Simulation summary

- gas-phase reaction SnMe3(iPr) → SnHMe3 + propene: transition-state theory on CCSD(T)//PBE0-D3(BJ) (remark: not checked against measurements) log10 of the high-pressure rate constant in s⁻¹ (200 °C) -23.6, log10 of the high-pressure rate constant in s⁻¹ (300 °C) -17.1, log10 of the high-pressure rate constant in s⁻¹ (400 °C) -12.5
- wz-GaN:Mg,Zr with 16.7% Mg and 16.7% Zr as percentages of all cation sites, film orientation (0001), -2% biaxial strain, single quasi-random Ga32Mg8Zr8N48 supercell, mono-domain: r2SCAN (remark: not checked against measurements) elastic constant C11 299 GPa, elastic constant C12 146 GPa, elastic constant C13 115 GPa, elastic constant C33 289 GPa, elastic constant C44 69 GPa